Simulation summary

Calculations on CoNi2S6 [Pbca, no. 61] with r2SCAN meta-GGA yield a density of 4.56 g/cm³, an energy above competing phases of 8 meV/atom, a cohesive energy of 3.96 eV/atom and a states at Fermi level of 0.17 per eV per atom.

Calculations on Fe6SbSr [P-1, no. 2] with r2SCAN meta-GGA yield a density of 6.30 g/cm³, an energy above competing phases of 62 meV/atom, a cohesive energy of 4.27 eV/atom and a states at Fermi level of 0.56 per eV per atom.

Calculations on NiSe5Te [P21, no. 4] with r²SCAN+rVV10 yield a density of 5.56 g/cm³, an energy above competing phases of 50 meV/atom, a cohesive energy of 3.09 eV/atom and a states at Fermi level of 0.14 per eV per atom.

With r²SCAN+U, we obtain for triclinic perovskite BiNiO3 a density of 8.87 g/cm³ and an energy above competing phases of 26 meV/atom.

With LAK, we obtain for O4RuSb [I41md, no. 109] a density of 6.82 g/cm³.

Calculations on BiMnRhSe4 [C2/m, no. 12] with r²SCAN+rVV10 yield a density of 7.30 g/cm³, an energy above competing phases of 48 meV/atom and a cohesive energy of 3.80 eV/atom.

With r2SCAN meta-GGA, we obtain for BaC3Mg2Y2 [P-1, no. 2] a density of 3.59 g/cm³, an energy above competing phases of 79 meV/atom, a cohesive energy of 4.81 eV/atom and a states at Fermi level of 0.38 per eV per atom.

Calculations on CaO2Sr [Fd-3m, no. 227] with r2SCAN meta-GGA yield a density of 4.29 g/cm³ and a cohesive energy of 5.46 eV/atom.

Calculations on C49 HfSi2 [Cmcm] with r2SCAN meta-GGA yield a density of 8.02 g/cm³, a cohesive energy of 5.79 eV/atom and a states at Fermi level of 0.21 per eV per atom. Experiment gives HfSi2 (Cmcm) a density of 8.03 g/cm³ (orthorhombic, theoretical (X-ray) density).

With r2SCAN meta-GGA, we obtain for MnTh2N3 [Immm] a density of 10.76 g/cm³, a cohesive energy of 6.48 eV/atom and a states at Fermi level of 0.25 per eV per atom. When it is measured, the density is 10.796 g/cm³ (from lattice constants).

With r2SCAN meta-GGA, we obtain for Fe3GaN4 [I-42m] a density of 5.43 g/cm³, an energy above competing phases of 60 meV/atom and a cohesive energy of 4.71 eV/atom.

With r2SCAN meta-GGA, we obtain for CrGeY6 [Amm2, no. 38] a density of 4.70 g/cm³, an energy above competing phases of 72 meV/atom, a cohesive energy of 4.25 eV/atom and a states at Fermi level of 0.93 per eV per atom.

With r2SCAN meta-GGA, we obtain for BaHfSnTe5 [P1, no. 1] a density of 6.11 g/cm³, an energy above competing phases of 71 meV/atom, a cohesive energy of 3.79 eV/atom and a states at Fermi level of 0.14 per eV per atom.

With r2SCAN meta-GGA, we obtain for BaF5Rh [P21/c, no. 14] (ISPIN = 1) a density of 5.57 g/cm³ and a cohesive energy of 4.59 eV/atom.

Calculations on CSe2 [C2/m, no. 12] (ISPIN = 1) with r²SCAN+rVV10 yield a density of 4.34 g/cm³, a cohesive energy of 3.86 eV/atom and a states at Fermi level of 0.024 per eV per atom.

Calculations on GaGeMn2Y [I4mm, no. 107] with r2SCAN meta-GGA yield a density of 6.25 g/cm³, an energy above competing phases of -17 meV/atom, a cohesive energy of 4.02 eV/atom and a states at Fermi level of 0.44 per eV per atom.

Calculations on Cu2Ni3W [Pmc21, no. 26] with r2SCAN meta-GGA yield a density of 11.66 g/cm³, an energy above competing phases of 23 meV/atom, a cohesive energy of 4.98 eV/atom and a states at Fermi level of 0.58 per eV per atom.

Calculations on O2Si [I4/m, no. 87] with r2SCAN meta-GGA yield a density of 3.54 g/cm³, an energy above competing phases of 211 meV/atom and a cohesive energy of 6.26 eV/atom. Experiment gives O2Si (hexagonal) a density of 2650 kg/m³ (298 K). Experiment gives O2Si (quartz, P3121) a cohesive energy of 434 kcal/mol.

Calculations on Ca3Fe2Cu2As4 [Pm] with r2SCAN meta-GGA yield a density of 5.06 g/cm³, an energy above competing phases of 107 meV/atom, a cohesive energy of 3.85 eV/atom and a states at Fermi level of 0.19 per eV per atom.

Calculations on GeN2Zn2 [C2/m, no. 12] with r2SCAN meta-GGA yield a density of 6.29 g/cm³, an energy above competing phases of 70 meV/atom, a cohesive energy of 3.48 eV/atom and a states at Fermi level of 0.04 per eV per atom.

Calculations on Ir2O6Os [Pbcn, no. 60] with r2SCAN meta-GGA yield a density of 11.71 g/cm³, an energy above competing phases of 104 meV/atom, a cohesive energy of 5.29 eV/atom and a states at Fermi level of 0.51 per eV per atom.

Calculations on Cr4O7 [P-1] with r2SCAN meta-GGA yield a density of 5.00 g/cm³, an energy above competing phases of 10 meV/atom, a cohesive energy of 5.36 eV/atom and a states at Fermi level of 0.30 per eV per atom.

Calculations on InMg3N3 [P2/m, no. 10] with r2SCAN meta-GGA yield a density of 4.04 g/cm³ and a cohesive energy of 3.74 eV/atom.

Calculations on N2SSr2 [P42/mmc, no. 131] with r2SCAN meta-GGA yield a density of 3.83 g/cm³, an energy above competing phases of 24 meV/atom and a cohesive energy of 4.58 eV/atom.